First-principles data

With vdW-DF3-opt1, we obtain for the (001) face of NbNi2 [Cmcm, no. 63] (11.0 Å thick) (remark: doubtful: it includes the strain energy of another functional's geometry) a surface energy of 2.25 J/m2. Calculations on CuInSn2 [P4/mmm] with DFT-HSE06 yield a density of states within about 0.2 eV of the Fermi level of 0.372 states/eV per atom. With DFT (LDA), we obtain for SrAuP [Cmc21, no. 36] (remark: doubtful: the gap is so narrow that the bands may be crossed or inverted) a calculated smallest direct gap of 0.179 eV. With PET-OMat-S (machine-learned potential), we obtain for Ir3Ge [I4/mcm] a bulk modulus of 274 GPa.